Calculated properties

Ta on Hf's site next to interstitial H in monoclinic HfO2 (P21/c) (net spin 1 μB at charge -1 and 2 μB at charge -2, in a metastable form at charge -1) was studied in r²SCAN (remark: the pair isn't bound at some charges; such energies were too low in their lab check), where its vertical defect-to-conduction-band transition energy, initial charge -2 equals 0.90 eV. Li on Zn's site next to N on O's site in InGaZnO4 (P2/m) (with its cations ordered, on the O site with 2 Ga + 2 Zn neighbours at a mean 1.99 Å, net spin 1 μB at charge +3 and 2 μB at charge +2, in a metastable form at charge +2) was studied in DD-r2SCAN (remark: one charge is never the lowest (negative U); such values missed their lab check), where its vertical defect-to-conduction-band transition energy, initial charge +2 equals 2.62 eV and its E_em for hole capture at q = +2 (vertical, if radiative) equals 1.47 eV. Within HISS, S on O's site next to a vacancy of O in beta-Ga2O3 (C2/m) (on the O site with 3 Ga neighbours at a mean 1.91 Å and the O site with 4 Ga neighbours at a mean 2.01 Å, net spin 0 μB at charge +2 and 1 μB at charge +1, in a metastable form at charge +1) (remark: one charge is never the lowest (negative U); such values missed their lab check) is found to have a vertical defect-to-conduction-band transition energy, initial charge +1 of 1.80 eV. An Al self-interstitial in alpha-Al₂O₃ (R3̄c, rhombohedral) (M_tot = 0 μ_B at q = +3, M_tot = 1 μ_B at q = +2) was studied in HISS (remark: one charge is never the lowest (negative U); such values missed their lab check), where its vertical defect-to-conduction-band transition energy, initial charge +2 equals 5.11 eV and its E_em for hole capture at q = +2 (vertical, if radiative) equals 4.34 eV. A substitutional Ba impurity at the Zr site in monoclinic ZrO₂ (P2₁/c, monoclinic) (M_tot = 1 μ_B at q = +1, M_tot = 0 μ_B at q = 0) was studied in HSE (remark: the same atoms are lower as another defect; the host also self-traps holes; such energies were too low in their lab check), where its vertical photoionisation energy for hole release from charge state +1 equals 2.19 eV.